SnSb₂S₂Te₂ (R3m), freestanding sheet, 1 monolayer; HSE06; theoretical VBM–CBM gap: 0.63 eV
SnMgSSe (Cm); r²SCAN; theoretical VBM–CBM gap: 0.73 eV
VGaC₂ (112̄0) surface (P6₃mc), 8.2 Å thick layer; PBEsol; theoretical VBM–CBM gap: 0.39 eV
theta-Al₂O₃; PBE0@PBE; theoretical VBM–CBM gap: 7.09 eV; vs lab value: band gap = 7.4 eV (θ)